- Ge–Ge scission by HF in aqueous media (germanium modeled as the Ge(OH)₂F–GeH₃ cluster), 3 further explicit waters, etchant at 1 mol/L, associative path: ωB97M-V/SMD//B3LYP-D4 (remark: this method missed its lab check) electronic energy of the product complex relative to the separated reactants -34.8 kJ/mol
- W–O bond cleavage in WO₂(OH)-OWO₂OH (a cluster model of WO₃) by HF₂⁻ in aqueous solution, 3 further explicit waters, etchant at 1 mol/L, a path on which the metal first binds the new group: ωB97M-V/SMD//B3LYP-D4 (remark: this method missed its lab check; includes the metal's uptake of water; the metal may hold too few waters; forms with a further bridge, which can be much lower, were left out) electronic energy of the product complex relative to the separated reactants -171.8 kJ/mol
- the aqueous cleavage of the Si-Si bond of Si(OH)3-SiH(SiH3)2 (a cluster model of silicon) by HF2⁻, 3 further explicit waters, etchant at 1 mol/L, associative path: ωB97M-V/SMD//B3LYP-D4 (remark: this method missed its lab check) electronic energy of the product complex relative to the separated reactants -167.9 kJ/mol
- aqueous cleavage of the Si-Si bond of Si(NH2)3-SiH3 (a cluster model of silicon-rich nitride) by F⁻, 3 further explicit waters, etchant at 1 mol/L, associative path: ωB97M-V/SMD//B3LYP-D4 (remark: this method missed its lab check) electronic energy of the product complex relative to the separated reactants -138.8 kJ/mol